DFT results

Calculations on interstitial C near the SiO₂ interfaces with the +c and −c polar faces of 4H-SiC (interface model 3) (d = 1.5 Å on the 4H-SiC side of interface 1 with SiO₂, Si face (0001), bonding 2C+1Si (q = +2), 1C+3Si (q = -2)) with HISS (remark: one site in one model; the defect moves or rebonds away from this site; its depth differs with its charge; the same calculation in HSE06 missed its lab check) yield an E_t − E_v (+2/+1), 4H-SiC of 0.44 eV and an E_t − E_v (+1/0), 4H-SiC of 1.44 eV.